Crystal; System; Functional; Wiberg bond order from Pt to the ligand's alcohol O; Wiberg bond order from Pt to the ligand's amine N; Lowest Wiberg bond order from Pt to hydroxide; Highest Wiberg bond order from Pt to hydroxide; Wiberg bond order from Pt to water
[Pt(C2H6NO)(OH)3(H2O)] dissolved in water; "octahedral, singlet, ligand bound by 1 alcohol O and 1 amine N; ligand, in any protonation state: ethanolamine"; ωB97M-V/SMD//B3LYP-D4 with no outer waters; 0.60; 0.41; 0.45; 0.48; 0.27